First-principles data

Formula & Space group & Case & Method & Remark & Result \\
\hline
Fe$_{2}$Si & P$\bar{3}$m1 & Al incorporated on the Fe sublattice (AlFe) (next to 3 Fe and 5 Si), 1/24 substitution & r²SCAN & doubtful: it includes the strain energy of another functional's geometry & ΔE$_{sub}$ 0.8 eV \\
BaHgAsF & P4/nmm & - & PBEsol+D3(BJ) & - & V/N 21 Å³/atom \\
Ti$_{4}$WRu$_{3}$ & P4/mmm & - & r²SCAN & - & formation energy from the elements -0.6 eV/atom \\
LaYFe2CSi2 & Cm & - & DFT-LDA & - & density of electronic states g(E) within roughly 0.4 eV on either side of the Fermi level 0.531 states/eV per atom \\
Ti$_{3}$Se & Pm$\bar{3}$n & - & SG4 & - & incompressibility 126 GPa \\
SrCa$_{2}$Al & P4mm & (1 1 0) facet, t$_{film}$ = 5.4 Å & rMS-RPBEl & doubtful: it includes the strain energy of another functional's geometry & surface energy γ 0.5 J/m^2 \\
Sb4Se3Te3 & Immm & (001) surface, 10.8 Å film & HLE17 & doubtful & work function φ 5.3 eV \\
BaSrTiMnSe$_{6}$ & P3m1 & - & PET-OMat-S (machine-learned potential) & - & V/N 25 Å³/atom \\
ordered Sn$_{0.4}$Si$_{0.6}$ & I$\bar{4}$m2 & Bi incorporated on the Sn sublattice (BiSn) (site 2 of 3), 1/12 substitution & r²SCAN & - & ΔE$_{sub}$ 1.2 eV \\
Pt$_{3}$Pd$_{2}$Zn$_{4}$ & P$\bar{3}$m1 & (11$\bar{2}$0) facet, t$_{film}$ = 8.5 Å & BLYP & - & work function φ 4.4 eV \\
ZrPd2O6 & P-31m & (11-20) surface, 5.1 Å film & AM05 & - & CBM depth below vacuum 6.0 eV \\
ordered Sc$_{0.5}$Al$_{0.5}$N & P3m1 & Ge incorporated on the Al sublattice (GeAl) (site 1 of 2), 1/8 substitution & GGA-PBEsol & doubtful & total spin moment per cell 0.498 μB; largest atomic spin magnetic moment 0.059 μB \\
Cs$_{3}$AgAuI & C2/c & - & SevenNet-l3i5 (machine-learned potential) & - & formation energy from the elements -0.6 eV/atom \\
Mg2Y3Sc & - & (101) film, about 14 Å thick ({301} on the underlying tetragonal axes), with In for the outermost Mg & GGA-PBEsol & - & work function φ 3.5 eV \\
GaAl3As2Sb2 & P-4m2 & neutral Sb-on-Ga antisite, 32-atom cell & HSE & - & calculated largest E$_{g}$ near the Fermi energy 0.423 eV \\
Sr$_{3}$SeTe$_{2}$ & Immm & - & r²SCAN & - & V/N 35 Å³/atom \\